Calculations on an In atom (bonded to 5 O; 3.42 Å from the defect) at interstitial H (charge +1; as a hydroxyl; nearest metals Zn at 2.4 Å, Zn at 2.5 Å, In at 2.6 Å, In at 2.8 Å and Ga at 3.3 Å) in amorphous InGaZnO4 (cooled at 3 K/ps) with HSE06 on r2SCAN geometries (remark: such values missed their lab check, which had only other elements; a learned potential made the glass) yield a quadrupole coupling C_Q of ¹¹⁵In of -199 MHz.